DFT results

Crystal  Space group  Method  Result
platinum iridium sulfide (PtIr<sub>5</sub>S<sub>8</sub>)  F-43m  r²SCAN  ΔH<sub>f</sub> -0.4 eV/atom
Sc-Au-Zn compound ScAuZn<sub>3</sub>  Imm2  r²SCAN  distance between nearest zinc atoms 2.40 Å; Au–Zn nearest-neighbor distance 2.49 Å; Sc–Zn nearest-neighbor distance 2.85 Å